Calculated properties

Si–Cl bond rupture by F⁻(aq) in the post-halogen-etch silicon model cluster Si(SiH₃)₃–Cl (with 2 extra explicit water molecules and 1 M etchant, via an associative route) was studied in r2SCAN-D4/SMD//B3LYP-D4 (remark: this method missed its lab check; the change with temperature is unreliable; rough, as its top isn't a saddle), where its log10 of the Eyring rate constant per bond (s⁻¹) at 80 °C and 1 M etchant equals 7.4.

An ordered monolayer of the phosphonic acid C8H19O3P (R-PO(OH)2 → RPO3H* + ½ H2, R = octyl) on clean Al(111) (4.15 molecules/nm², 2 per cell) was studied in BEEF-vdW on rev-vdW-DF2 geometries (remark: not checked against measurements; a thicker slab binds a little more weakly), where its reaction energy per molecule relative to the uncoated surface and gas-phase molecules (negative = favorable) equals -2.68 eV.

Within PBEsol ΔSCF on r2SCAN+rVV10 geometries, a surface Zn atom (bonded to O and 2 F, and to O of the adsorbate; 0.3 Å below the adsorbate-free surface's top heavy atom) beside intact adsorbed hexafluoroacetylacetone (enol) on fluorinated wurtzite ZnO(10-10) with 11.9 F per nm² (adsorbate coverage of 0.75 per nm²) (remark: its lab check passed, but had no case like this; the surface is metastable, as it has a lower form; its calibration, in a metal, may not carry over; at best metastable, as a reacted form is lower; a bond of the surface opens) is found to have an E_B(Zn 2p3/2) (adsorbate-free surface E_vac = 0, calibrated to one experimental line) of 1028.36 eV.

Within r2SCAN, an O atom (bonded to 1 In and 3 Zn at 1.92 to 2.16 Å) in amorphous indium-zinc oxide (1:3 In:Zn) (quenched structure 6, no defects) (remark: such values missed their lab check; a learned potential made the glass; the sign means little, as η is near 1) is found to have a nuclear quadrupole coupling constant C_Q of ¹⁷O of 2.49 MHz and a η (EFG) of 0.98.

A Ga atom (bonded to 5 O; 3.07 Å from the defect) at an O vacancy (charge +2; the missing O was bonded to 1 In and 2 Ga; nearest metals Ga at 2.0 Å, In at 2.0 Å, Ga at 3.0 Å, Ga at 3.1 Å and Ga at 3.5 Å) in a-InGaZnO (In:Ga:Zn = 2:3:1) was studied in r2SCAN (remark: such values missed their lab check; a learned potential made the glass), where its C_Q (e²qQ/h) of ⁷¹Ga equals -11.7 MHz and its η (EFG) equals 0.45.

Within HISS, an arsenic atom occupying an oxygen lattice site (AsO) in baddeleyite (ZrO₂) (oxygen site having 3 zirconium neighbours, mean distance 2.09 Å, excess of spin-up over spin-down worth 1 μB at charge +2 and 0 μB at charge +1) (remark: it has rearranged away from the named sites; one charge is never the lowest (negative U); the host also self-traps holes; such values missed their lab check) is found to have a PL band width W(0 K) for hole capture by the +1 state of 0.41 eV.

The reaction NH3(g) → NH2* + H* (dissociative adsorption) at the two atoms of the upper terrace's last dimer (bare Si and bare Si) on clean stepped Si(001)-2×1 with rebonded SB steps (surface cell area 4.73 nm²) was studied in transition-state theory on RPBE//r2SCAN+rVV10 (remark: r2SCAN+rVV10 missed its lab check on barriers; the steps were kept buckled, though a level form with spins is lower in some methods), where its lg(k/s⁻¹), adsorbed state → TS, at 1000 °C equals 9.3.

A Ga atom (neighbours O at 1.82, 1.85 and 1.86 Å; H at 1.67 Å; nearest metal Zn at 2.94 Å; 1.67 Å from the defect) at an O vacancy holding one H (charge -1; as H on metal; the missing O was bonded to 1 Ga and 3 Zn; nearest metals Ga at 1.8 Å, Zn at 1.9 Å, Zn at 2.5 Å, Zn at 2.9 Å and Zn at 3.3 Å) in a-InGaZnO (In:Ga:Zn = 2:1:3) was studied in LAK on r2SCAN geometries (remark: such values missed their lab check; a learned potential made the glass; it may ionize in a larger cell; metals trap two of the electrons, and in HSE06 such forms are almost never as stable as charge +1; the sign means little, as η is near 1), where its C_Q (e²qQ/h) of ⁷¹Ga equals -15.3 MHz and its η (EFG) equals 0.93.

single-layer SnS-type SnGeS₂ with upper Ge/S and lower Sn/S atoms (relaxed from a polar initial structure) was studied in PBEsol with spin-orbit coupling (remark: not checked against measurements), where its valence band maximum relative to the vacuum above, at 0.79 of the way from Γ to X equals -4.890 eV and its conduction band edge at a fraction 0.86 of the path from Γ to Y with respect to the vacuum level above the slab equals -3.679 eV.

an O vacancy near the interface of amorphous Al2O3 on bixbyite In2O3(001) (0.1 Å into the bixbyite In2O3 from interface 2, at a site bonded to 1 Al + 2 In) was studied in HISS (remark: one site in one model; the same calculation in HSE06 missed its lab check), where its effective electron correlation energy, U_eff, of the defect in charge state +1 equals -0.73 eV.

Within HSE06, N_O + H near the interface of amorphous Al₂O₃ on amorphous InGaZn₄O₇ (distance from interface 1 into the amorphous InGaZn₄O₇: 6.4 Å) (remark: one site in one model) is found to have a total spin magnetization in charge state +5 of 1 Bohr magnetons and a largest atomic Hirshfeld spin population, on N, charge state +5 of 0.60 Bohr magnetons.

Within r2SCAN, an In atom (bonded to 6 O at 2.10 to 2.27 Å) in amorphous indium-zinc oxide (1:1 In:Zn) (quenched structure 5, no defects) (remark: such values missed their lab check, which had only other elements; a learned potential made the glass) is found to have a QCC C_Q for In-115 of -118 MHz and a η (EFG) of 0.53.

Within PBEsol on HSE06 geometries, the phosphorus–calcium complex (PN–CaGa) in wurtzite GaN (charge 0, spin 1/2, about C3v symmetry, nucleus: Ga with 3 N at 1.91 to 1.95 Å and 1 P at 2.23 Å, 2.23 Å from the atom with the most spin, mean of 3 alike) is found to have a nuclear quadrupole coupling constant (NQCC) of gallium-69 of 16.0 MHz and a spin density integrated over the atom's Voronoi cell of 0.007 electrons.

Within r2SCAN, orthorhombic ZrSi₂ in Cmcm (C49-type, c < a < b, shear on the (010) plane in the [001] direction, all other stresses relaxed) is found to have a shortest Zr–Si bond length at peak stress among bonds present in the unstrained crystal of 2.63 Å, a largest separation of initially neighbouring zirconium and silicon atoms at the highest stress reached of 3.23 Å, a minimum Si–Si distance at maximum stress among atoms that are neighbors in the unstrained crystal of 2.28 Å and a maximum Si-Si distance at maximum stress among pairs that are neighbors at zero strain of 2.62 Å.

Within PBEsol ΔSCF on r2SCAN+rVV10 geometries, a C atom (bonded to O and 2 C; one of 2 alike) of intact adsorbed acetylacetone (enol) on pristine Cu₂O (111) facet (adsorbate coverage of 0.81 per nm²) (remark: its lab check passed, but had no case like this; another termination may be more stable; the surface is metastable, as it has a lower form; includes a rearrangement of the slab; less sure, as electrons probably drifted into a level that the hole pulls down) is found to have an E_B(C 1s) (adsorbate-free surface E_vac = 0, calibrated to one experimental line) of 291.59 eV.

thermal ALD of MoSi₂ on Mo/Si-terminated tetragonal MoSi₂(110) from MoBr₄, then SiH₃CH₃ (doses: 10 Pa for 2 s then 100 Pa for 10 s, with 5 s purges) was studied in a mean-field microkinetic model on RPBE//rev-vdW-DF2 (worse than guessing on published processes) (remark: this model missed its lab check; growth from the precursor alone may be false; saturation is unsure, as dense layers rebuild the surface; no growth of MoSi2, with solid C favoured; that may be false, as this functional puts deposition too far uphill), where its net GPC (Mo, 100 °C) equals 0.00 atoms/nm², its net GPC (Si, 100 °C) equals 0.00 atoms/nm², its net GPC (Mo, 200 °C) equals 0.00 atoms/nm² and its net GPC (Si, 200 °C) equals 0.00 atoms/nm².